First-principles data

Calculations on TlDyS2 in R-3m with r2SCAN+rVV10 yield a heat of formation of -1.74 eV atom⁻¹.